First-principles data

Ba2ZrPtO6 [Fm-3m] / PBEsol / enthalpy of formation: -2.57 eV per atom